Simulation summary

| crystal | symmetry | system | method | remark | E_form [eV] |
|---|---|---|---|---|---|
| ScZn3AlO6 | R3m | Al_Zn^× defect (site 2 of 3), 33 atoms per supercell, pure elements as reference | optB88-vdW | doubtful: it includes the strain energy of another functional's geometry | -2.0 |
| TiMo3Se8 | Pmm2 | Ti_Mo^× defect (site 3 of 3), 48 atoms per supercell, pure elements as reference | HSE06 | doubtful: it includes the strain energy of another functional's geometry | -0.5 |
| Cu2InAlO4 | C2/m | Vac_Al^× defect, 32 atoms per supercell, pure elements as reference | HSE06 | doubtful: it includes the strain energy of another functional's geometry | 9.9 |
| CdHgZn2Te4 | Amm2 | Te_i^× defect, 32 atoms per supercell, pure elements as reference | AM05 | doubtful: it includes the strain energy of another functional's geometry | 1.9 |
| La2Ag3Cu2 | C2/m | N_i^× defect, 28 atoms per supercell, pure elements as reference | r2SCAN+rVV10+SOC | doubtful: it includes the strain energy of another functional's geometry | -1.5 |
| Ta2VN3 | P-6m2 | B_i^× defect, 24 atoms per supercell, pure elements as reference | mBEEF | doubtful: it includes the strain energy of another functional's geometry | 5.6 |
| InSiTe3 | - | Vac_Te^× defect in a sheet, 30 atoms per supercell, pure elements as reference | r2SCAN | - | 1.6 |
| CaCu4In | F-43m | neutral Ca-on-In antisite, 24-atom cell, from the pure elements | r2SCAN | - | 0.8 |
| Ti2PtAl3 | Cmmm | Vac_Al^× defect (next to 4 Al, 4 Pt and 4 Ti), 36 atoms per supercell, pure elements as reference | PBEsol | - | 2.1 |
| Fr2KYBr6 | Fm-3m | neutral K-on-Fr antisite, 40-atom cell, from the pure elements | SOGGA | - | 0.5 |
| CdZn3Te4 | P-4m2 | Zn_Cd^× defect, 32 atoms per supercell, pure elements as reference | PBEsol | - | 0.0 |
| Ca2Cu7Al3 | P2/m | Al_Cu^× defect (site 1 of 5), 24 atoms per supercell, pure elements as reference | vdW-DF-cx | doubtful: it includes the strain energy of another functional's geometry | -0.4 |
| ZrSn2Se6 | - | Zr_Sn^× defect in a sheet, 36 atoms per supercell, pure elements as reference | LDA | doubtful: it includes the strain energy of another functional's geometry | -3.3 |
| InGa3N2As2 | P3m1 | Vac_As^× defect (next to 1 Ga and 3 In), 32 atoms per supercell, pure elements as reference | r2SCAN | - | -0.4 |
| Ga2SSe2 | I41md | neutral S interstitial, 50-atom cell, from the pure elements | PET-MAD-S 1.6+D3(BJ) (machine-learned potential) | - | 0.2 |
| Y3ScO | Pm-3m | Sc_i^× defect, 35 atoms per supercell, pure elements as reference | r2SCAN-L | doubtful: it includes the strain energy of another functional's geometry | 3.3 |